Compound  Case  Functional  Remark  ¹⁷O quadrupolar coupling constant C_Q [MHz]
amorphous-phase InGaZnO4  O atom (bonded to 1 In, 1 Ga and 2 Zn; 3.35 Å from the defect) at interstitial H (charge -1; as H on metal; nearest metals Zn at 1.7 Å, Ga at 1.8 Å, Zn at 2.7 Å, Ga at 2.9 Å and Zn at 3.0 Å)  LAK on r2SCAN geometries  such values missed their lab check; a learned potential made the glass; usually not the lowest form at this charge  1.09
non-crystalline In-Ga oxide of metal composition In:Ga = 3:1  O atom (bonded to 3 In; 3.89 Å from the defect) at interstitial H (charge -1; as a hydroxyl; nearest metals In at 2.5 Å, In at 2.7 Å, In at 2.7 Å, In at 2.7 Å and In at 2.8 Å)  LAK on r2SCAN geometries  such values missed their lab check; a learned potential made the glass; it may ionize in a larger cell; metals trap two of the electrons, and in HSE06 such forms are almost never as stable as charge +1  3.36
non-crystalline In-Zn oxide of metal composition In:Zn = 1:1  O atom (bonded to 4 In; 3.38 Å from the defect) at an O vacancy holding two H (charge +2; as one H on metal and a hydroxyl; the missing O was bonded to 3 In and 1 Zn; nearest metals Zn at 1.9 Å, In at 2.2 Å, In at 2.2 Å, In at 2.7 Å and Zn at 3.3 Å)  HSE06 on r2SCAN geometries  such values missed their lab check; a learned potential made the glass; the structure isn't a minimum in HSE06  -0.91
amorphous mixed oxide of indium, gallium and zinc in the atomic proportions 3:1:2  O atom (bonded to 1 In, 1 Ga and 2 Zn; 2.85 Å from the defect) at an O vacancy (charge +2; the missing O was bonded to 1 In, 1 Ga and 2 Zn; nearest metals Zn at 2.0 Å, Zn at 2.3 Å, In at 2.6 Å, Ga at 2.6 Å and In at 3.3 Å)  LAK on r2SCAN geometries  such values missed their lab check; a learned potential made the glass  -2.82